Simulation summary

When B6N5As (Cm, No. 8) is calculated with r2SCAN meta-GGA, the d_min(As–first shell) is 1.860 Å and the maximum first-shell bond length around arsenic is 1.910 Å.